First-principles data

Task: estimate the PBEsol on HSE06 geometries result for N on O's site next to N on O's site in hexagonal La2O3 in P-3m1 (charge -1, spin 1/2, on the O site with 6 La at a mean 2.73 Å and the O site with 4 La at a mean 2.39 Å, about Cs symmetry, nucleus: La with 2 N at 2.34 to 2.78 Å and 5 O at 2.37 to 2.83 Å, 2.78 Å from the atom with the most spin, mean of 2 alike) (remark: this charge is never the stable one; the isotropic part lacks core polarization).
Answer: ¹³⁹La isotropic hyperfine coupling constant -19.6 MHz and anisotropic ¹³⁹La hyperfine coupling constant b (A∥ = a + 2b) 7.23 MHz

Q: What does HSE06 give for F on O's site next to La on Zr's site in ZrSiO4 in I41/amd (charge +1, spin 1/2, about C1 symmetry, nucleus: La with 7 O at 2.25 to 2.46 Å and 1 F at 2.41 Å, part of the defect, 4.87 Å from the atom with the most spin) (remark: the defect's images may have set the spin's place; the isotropic part lacks core polarization)?
A: The ¹³⁹La isotropic hyperfine coupling constant is 10.7 MHz and the anisotropic ¹³⁹La hyperfine coupling constant b (A∥ = a + 2b) is 6.95 MHz.

Task: estimate the PBEsol on HSE06 geometries result for a complex of La incorporated on the Zr sublattice and Y incorporated on the Zr sublattice in ordered Hf$_{0.5}$Zr$_{0.5}$O$_2$ in Pc (polar orthorhombic phase, Hf and Zr in alternate (001) planes, charge -1, spin 1/2, about C1 symmetry, nucleus: La with 8 O at 2.29 to 2.94 Å, part of the defect, 2.29 Å from the atom with the most spin) (remark: this charge is never the stable one; the isotropic part lacks core polarization).
Answer: ¹³⁹La isotropic hyperfine coupling constant 80.2 MHz and anisotropic ¹³⁹La hyperfine coupling constant b (A∥ = a + 2b) 57.7 MHz

Q: What does DD-PBE0 on HSE06 geometries give for a complex of La incorporated on the Hf sublattice and P incorporated on the Si sublattice in hafnon (HfO$_4$Si) (charge -1, spin 1/2, about C1 symmetry, nucleus: La with 8 O at 2.31 to 2.49 Å, part of the defect, 3.84 Å from the atom with the most spin) (remark: this charge is never the stable one; the isotropic part lacks core polarization)?
A: The ¹³⁹La isotropic hyperfine coupling constant is 3.35 MHz and the anisotropic ¹³⁹La hyperfine coupling constant b (A∥ = a + 2b) is 0.39 MHz.

Task: estimate the PBEsol on HSE06 geometries result for a complex of La incorporated on the Al sublattice and Zn incorporated on the Al sublattice in alpha-Al$_2$O$_3$ (charge 0, spin 1/2, about C1 symmetry, nucleus: La with 10 O at 2.14 to 3.00 Å, part of the defect, 4.12 Å from the atom with the most spin) (remark: the isotropic part lacks core polarization).
Answer: ¹³⁹La isotropic hyperfine coupling constant 9.34 MHz and anisotropic ¹³⁹La hyperfine coupling constant b (A∥ = a + 2b) 59.1 MHz

Q: What does HSE06 give for La on Hf's site next to S on O's site in monoclinic HfO2 in P21/c (charge 0, spin 1/2, on the O site with 3 Hf at a mean 2.08 Å, about C1 symmetry, nucleus: La with 6 O at 2.24 to 2.45 Å and 1 S at 2.94 Å, part of the defect, 2.94 Å from the atom with the most spin) (remark: this charge is never the stable one; the isotropic part lacks core polarization)?
A: The ¹³⁹La isotropic hyperfine coupling constant is 48.6 MHz and the anisotropic ¹³⁹La hyperfine coupling constant b (A∥ = a + 2b) is 16.2 MHz.

Task: estimate the DD-PBE0 on HSE06 geometries result for La on Zr's site next to Ti on Zr's site in monoclinic ZrO2 in P21/c (charge 0, spin 1/2, about C1 symmetry, nucleus: La with 7 O at 2.24 to 2.50 Å, part of the defect, 4.49 Å from the atom with the most spin) (remark: a lower, rearranged state exists; the isotropic part lacks core polarization).
Answer: ¹³⁹La isotropic hyperfine coupling constant 53.7 MHz and anisotropic ¹³⁹La hyperfine coupling constant b (A∥ = a + 2b) 14.5 MHz